DFT results

DFT-LDA run on tetragonal Ti₆TaMoCu₄ (I4/mmm) (remark: doubtful: it includes the strain energy of another functional's geometry) finished: formation energy = -0.05 eV atom⁻¹
PET-OMat-S (machine-learned potential) run on tetragonal NbMoN (P4/nmm) finished: formation energy = -0.71 eV atom⁻¹
r²SCAN+rVV10 run on Sc2Rh4Zn2B (I4/mmm) (remark: doubtful: it includes the strain energy of another functional's geometry) finished: formation energy = -0.76 eV atom⁻¹
BEEF-vdW run on MgO (P63mc) finished: formation energy = -2.73 eV atom⁻¹ [measured: MgO (periclase, Fm-3m): formation enthalpy = -601.7 kJ/mol (298 K, coarse crystals)]
PET-OMAD-S (machine-learned potential) run on Y3RuGa3Ge2 (P-62m) finished: formation energy = -0.79 eV atom⁻¹
DFT (PBEsol) run on tetragonal Ta₄Mo₃WN₄ (I4mm) finished: formation energy = -0.90 eV atom⁻¹
DFT-LDA run on trigonal SnGeSiO₆ (P312) (remark: doubtful: it includes the strain energy of another functional's geometry) finished: formation energy = -2.42 eV atom⁻¹
rVV10 run on Ta2MoS5Se (Cm), sheet, 1 layer finished: formation energy = -0.92 eV atom⁻¹
DFT (PBEsol) run on tetragonal Ta₈VCrC₈ (P4/m) finished: formation energy = -0.61 eV atom⁻¹
DFT-LDA run on orthorhombic Mn₂Co₃NiAu₂N (Fmm2) (remark: doubtful: it includes the strain energy of another functional's geometry) finished: formation energy = -0.03 eV atom⁻¹
DFT (PBEsol) run on rhombohedral Mo₂Mn₃Co (R3̄m) finished: formation energy = -0.10 eV atom⁻¹
hybrid DFT (HSE06) run on Mg2Rh6C (Fm-3m) (remark: doubtful: it includes the strain energy of another functional's geometry) finished: formation energy = -0.39 eV atom⁻¹
DFT (r2SCAN) run on orthorhombic Rh₆NiAl₅ (Cmmm) (remark: doubtful: it includes the strain energy of another functional's geometry) finished: formation energy = -1.00 eV atom⁻¹
hybrid DFT (HSE06) run on trigonal Co₂Ga₂Sn (P3̄m1) (remark: doubtful: it includes the strain energy of another functional's geometry) finished: formation energy = 0.09 eV atom⁻¹
PET-OMat-S (machine-learned potential) run on tetragonal YbZn₁₁ (I4₁/amd) finished: formation energy = -0.16 eV atom⁻¹
SCAN+rVV10 run on Sb3Te2 (R-3m) (remark: doubtful: it includes the strain energy of another functional's geometry) finished: formation energy = -0.01 eV atom⁻¹
DFT (PBEsol) run on monoclinic InNbO₄ (C2/m) finished: formation energy = -2.27 eV atom⁻¹
rev-vdW-DF2 run on monoclinic Hg₂SO₄ (P2/c) finished: formation energy = -1.04 eV atom⁻¹ [measured: formation enthalpy = -743.1 kJ/mol, or -1.1 eV/atom (monoclinic, 298 K)]
OFR2 run on tetragonal Ir₄CuAl₅ (P4/mmm) (remark: doubtful: it includes the strain energy of another functional's geometry) finished: formation energy = -0.81 eV atom⁻¹
optB88-vdW run on trigonal CsSrBiBr₆ (P312) (remark: doubtful: it includes the strain energy of another functional's geometry) finished: formation energy = -1.82 eV atom⁻¹
r²SCAN+SOC run on tetragonal La₂BiTe (I4₁/amd) finished: formation energy = -1.58 eV atom⁻¹
DFT (PBEsol) run on orthorhombic Au₅Ag₄In₂ (Pbam) finished: formation energy = -0.07 eV atom⁻¹
BEEF-vdW run on σ-Ni₂P₂O₇ (remark: not the ground state; doubtful: it includes the strain energy of another functional's geometry) finished: formation energy = -1.69 eV atom⁻¹
vdW-DF-cx run on orthorhombic Li₂SrAsH (Cmcm) finished: formation energy = -0.86 eV atom⁻¹